DFT results

With DFT (r2SCAN), we obtain for interstitial He in TaPd6In (P4/mmm) (remark: in a cell of 16 atoms) a binding energy of an extra helium atom to the host lattice of -3.79 eV and a volume occupied by a single inserted He atom of 12.9 Å³.
Calculations on Ti2PtSi2 (C2/m) with DFT (r2SCAN) yield a net magnetization of 0.00 μB per atom.
Calculations on the (104) surface of Fe4Al3Si (P4/mmm) with DFT (r2SCAN) yield a surface energy per unit area of 1.66 J m⁻².
Calculations on KBiO2 (C2/c) with DFT (r2SCAN) yield a modulus of elasticity in shear of 19 GPa and a Young's modulus (Y) of 49 GPa.
With r²SCAN+D4, we obtain for the (102) face of VS3 (P2_1/m) (remark: may be polar) a surface energy per unit area of 0.40 J m⁻².
Calculations on Ag3In2 (P-3m1) with DFT (r2SCAN) yield a modulus of elasticity in shear of 22 GPa and a Young's modulus (Y) of 59 GPa.
With DFT (r2SCAN), we obtain for Y4ThPd15 (P4/mmm) a net magnetization of 0.00 μB per atom.
Calculations on IrF3 (R-3c) with hybrid DFT (HSE06) yield a theoretical band gap E_g of 3.30 eV.
Calculations on the (101) face of Ni15Zn4Ge (P4/mmm) with DFT (r2SCAN) yield a surface energy per unit area of 2.29 J m⁻².
Calculations on ZrNiBi (F-43m) with RPA on RPBE's orbitals, for r²SCAN+rVV10's lowest face yield a RPA surface energy of 1.03 J m⁻².
Calculations on CaO3 (Aea2) with DFT (r2SCAN) yield a ΔE_f of -1.54 eV per atom.
With DFT (r2SCAN), we obtain for the (311) face of MgZrGa2 (P4/mmm) a vacuum work function of 3.63 eV.
Calculations on Mg14ZnAl (P-6m2) with DFT (r2SCAN) yield a ΔE_f of 0.01 eV per atom.
Calculations on the (100) surface of Mg3Ag7In2 (I4/mmm) with DFT (r2SCAN) (remark: on (100), nearest to Ag) yield a r2SCAN H2(g) dissociative chemisorption barrier of 0.857 eV, an energy of dissociatively adsorbed H2 with adjacent fragments, using the r²SCAN functional of 0.08 eV and a H2 dissociation TS energy (r2SCAN) of 0.86 eV.
Calculations on Y3HgTe2 (Immm) with r²SCAN+rVV10 yield a net magnetization of 0.00 μB per atom.
Calculations on ordered CdSe0.25S0.75 (Pmn2_1) with DFT (r2SCAN) yield an ion-clamped dielectric constant (r²SCAN) of 5.63.
Calculations on the (10-10) face of Cu2Al3 (P-3m1) with DFT (r2SCAN) yield a surface energy per unit area of 1.20 J m⁻².
Calculations on WMo3Se8 (P-6m2) with DFT (r2SCAN) yield an ion-clamped dielectric constant (r²SCAN) of 12.59.
Calculations on Ni3Te2 (P21/m) with r²SCAN+rVV10 yield a maximum magnetic moment on an individual atom of 0.16 μB, a net magnetization of 0.04 T and an absolute value of the spin polarization at E_F of 24 %.
With DFT (r2SCAN), we obtain for GdMoB4 (Pbam) a modulus of elasticity in shear of 197 GPa and a Young's modulus (Y) of 454 GPa.
With r²SCAN+U, we obtain for ZnMo8O10 (Cc) a compression modulus of 134 GPa.
Calculations on A-site-ordered spinel LiInCr4S8 with DFT (r2SCAN) yield a crystal density of 3.68 g cm⁻³, an energy above the lowest-energy combination of other phases of -31 meV atom⁻¹ and a cohesive energy of the solid of 4.07 eV per atom.
With hybrid DFT (HSE06), we obtain for Li3Ti2V3O10 (P-1) a ΔE_f of -2.76 eV per atom.
Calculations on RhPd7 (Fm-3m) with DFT (r2SCAN) yield a crystal density of 11.82 g cm⁻³, an energy above the lowest-energy combination of other phases of 41 meV atom⁻¹, a cohesive energy of the solid of 4.23 eV per atom and a Fermi-level density of states of 1.41 per eV per atom.
With r²SCAN+rVV10, we obtain for GdSiB (P-6m2) a modulus of elasticity in shear of 117 GPa and a Young's modulus (Y) of 271 GPa.
With HSEsol, we obtain for famatinite-type Cu3AsSe4 a theoretical band gap E_g of 0.33 eV. Measurements on Cu3AsSe4 (I-42m) find a band gap of 0.88 eV (298 K).
Calculations on Rh2GaAl (Fm-3m) with DFT (r2SCAN) yield a net magnetization of 0.00 μB per atom.
With r²SCAN+rVV10, we obtain for the (001) face of CuInSnS4 (P4_122) a surface energy per unit area of 0.56 J m⁻².
With DFT (r2SCAN), we obtain for AgHg2InTe4 (I-42m) (face: (0 0 1)) an E_surf of the energetically most favourable (001) termination of 0.13 J m⁻².
With DFT (r2SCAN), we obtain for Rh4GeSb3 (Pm) a net magnetization of 0.00 μB per atom.
Calculations on cadmium polonide (F-43m) with the study of doping limits (r²SCAN+rVV10, against HSE06's band edges) yield an n-type doping limit below the CBM of -1.03 eV and an E_pin(p-type) − E_VBM of -0.13 eV.
Calculations on HfNbO4 (C2/m) with hybrid DFT (HSE06) yield a theoretical band gap E_g of 1.40 eV.